First-principles data

With DFT (PBEsol), we obtain for Y4GaN5 in #71 a volume of 13.5 Å³ per atom.